Computed values

| formula | symmetry | method | remark | magnetic moment [μB/atom] |
|---|---|---|---|---|
| AsOYZn | No. 129 | r2SCAN+rVV10 | - | 0.00 |
| BaMg2Sb2 | No. 164 | r2SCAN+rVV10 | - | 0.00 |
| GaGeRu2 | No. 123 | r2SCAN meta-GGA | - | 0.00 |
| F2La2S3Sr | No. 129 | r2SCAN meta-GGA | - | 0.00 |
| Ba2La6Sb7 | No. 225 | r2SCAN meta-GGA | - | 0.07 |
| AuScSi | No. 187 | GGA-PBE | - | 0.00 |
| LiHS | Ama2 | r2SCAN+rVV10 | - | 0.00 |
| AlCaLa3Si5 | No. 38 | r2SCAN meta-GGA | - | 0.05 |
| TmYBC2 | I4mm | r2SCAN meta-GGA | 4f moments left out | 0.00 |
| MgAl2S4 | R3m | r2SCAN meta-GGA | - | 0.00 |
| maricite-type AgMgO4V | - | r2SCANh | - | 0.00 |
| LiCu4Cl5 | I-4 | r2SCAN+rVV10 | - | 0.00 |
| BeO4Rb2Si | No. 216 | r2SCAN meta-GGA | - | 0.00 |
| Ag3NbS4 | No. 121 | r2SCAN meta-GGA | - | 0.00 |
| BrClTe2Zr2 | No. 31 | r2SCAN+rVV10 | - | 0.00 |
| Li12MgO17Ta4 | No. 87 | r2SCAN+rVV10 | - | 0.00 |
| PdSe2Tl2 | No. 55 | r2SCAN+rVV10 | - | 0.00 |
| AgBr4CuZn | No. 82 | r2SCAN meta-GGA | - | 0.00 |
| AlGaS3 | No. 62 | r2SCAN+D4 | - | 0.00 |
| Ac2BiBr2 | R-3m | vdW-DF3-opt2 | - | 0.00 |
| 2H-CdI2 | No. 164 | r2SCAN+rVV10 | - | 0.00 |
| Pt2Te3 | No. 59 | r2SCAN+D4 | - | 0.00 |
| CGdRu2Si | No. 63 | r2SCAN meta-GGA | - | 0.00 |
| MgHgBi | Pnma | r2SCAN meta-GGA | - | 0.00 |